Calculated properties

Calculations on MoPd3 (space group P6_3/mmc) with DFT-PBEsol yield a second-order elastic constant C33 of 414.7 GPa, a second-order elastic constant C44 of 72.94 GPa, a highest phonon frequency at q = 0 for the cell used in the calculation of 236.0 cm-1, a Voigt-Reuss-Hill Poisson ratio ν_VRH of 0.326, a longitudinal sound velocity v_l (polycrystalline) of 5.546 km s⁻¹ and an aggregate shear-wave velocity V_S of 2.817 km s⁻¹. Calculations on CuMg2AlTe4 (space group I-42m) with DFT-PBEsol yield a second-order elastic constant C33 of 62.66 GPa, a second-order elastic constant C44 of 19.91 GPa, a highest phonon frequency at q = 0 for the cell used in the calculation of 299.0 cm-1, a Voigt-Reuss-Hill Poisson ratio ν_VRH of 0.340, a longitudinal sound velocity v_l (polycrystalline) of 3.849 km s⁻¹ and an aggregate shear-wave velocity V_S of 1.895 km s⁻¹. Calculations on ScLu3Zr2 (space group P-62m) with DFT-PBEsol yield a second-order elastic constant C33 of 126.5 GPa, a second-order elastic constant C44 of 35.31 GPa, a Voigt-Reuss-Hill Poisson ratio ν_VRH of 0.251, a longitudinal sound velocity v_l (polycrystalline) of 3.764 km s⁻¹, an aggregate shear-wave velocity V_S of 2.171 km s⁻¹ and a Debye temperature derived from elastic moduli of 245.9 K. With DFT (LDA), we obtain for LiCuSc2S4 (space group I-42m) a second-order elastic constant C33 of 66.05 GPa, a second-order elastic constant C44 of 13.83 GPa, a Voigt-Reuss-Hill Poisson ratio ν_VRH of 0.409, a longitudinal sound velocity v_l (polycrystalline) of 5.096 km s⁻¹, an aggregate shear-wave velocity V_S of 1.995 km s⁻¹ and a Debye temperature derived from elastic moduli of 246.2 K. With hybrid DFT (HSE06), we obtain for InGeO3 (space group P-31m) a second-order elastic constant C33 of 156.1 GPa, a second-order elastic constant C44 of 35.05 GPa, a Voigt-Reuss-Hill Poisson ratio ν_VRH of 0.316, a longitudinal sound velocity v_l (polycrystalline) of 5.855 km s⁻¹, an aggregate shear-wave velocity V_S of 3.039 km s⁻¹ and a Debye temperature derived from elastic moduli of 414.5 K. Calculations on YTaN2 (space group P6_3/mmc) with hybrid DFT (HSE06) yield a second-order elastic constant C33 of 555.5 GPa, a second-order elastic constant C44 of 185.1 GPa, a Voigt-Reuss-Hill Poisson ratio ν_VRH of 0.220, a longitudinal sound velocity v_l (polycrystalline) of 7.042 km s⁻¹, an aggregate shear-wave velocity V_S of 4.221 km s⁻¹ and a Debye temperature derived from elastic moduli of 608.6 K. Calculations on CuIn3P2Se2 (space group P-4m2) with DFT (r2SCAN) yield a second-order elastic constant C33 of 84.73 GPa, a second-order elastic constant C44 of 37.99 GPa, a Voigt-Reuss-Hill Poisson ratio ν_VRH of 0.310, a longitudinal sound velocity v_l (polycrystalline) of 4.450 km s⁻¹, an aggregate shear-wave velocity V_S of 2.334 km s⁻¹ and a Debye temperature derived from elastic moduli of 265.2 K. With AM05, we obtain for BaLu2O3 (space group P-3m1) a second-order elastic constant C33 of 180.9 GPa, a second-order elastic constant C44 of 79.75 GPa, a Voigt-Reuss-Hill Poisson ratio ν_VRH of 0.209, a longitudinal sound velocity v_l (polycrystalline) of 4.467 km s⁻¹, an aggregate shear-wave velocity V_S of 2.709 km s⁻¹ and a Debye temperature derived from elastic moduli of 361.2 K.